Calculated properties

gaseous BCl3(NCMe)⁺ (doublet, cation of: (acetonitrile)trichloroboron) was studied in ωB97X-D3(BJ), where its widest Cl–B–N angle equals 113 degrees. gaseous BCl2(dmae) (name: dichloro(2-dimethylaminoethoxy)borane) was studied in ωB97X-D3(BJ), where its widest Cl–B–N angle equals 111 degrees, its smallest ∠(Cl–B–O) equals 113 degrees, its widest Cl–B–O angle equals 115 degrees and its ∠N–B–O equals 100 degrees.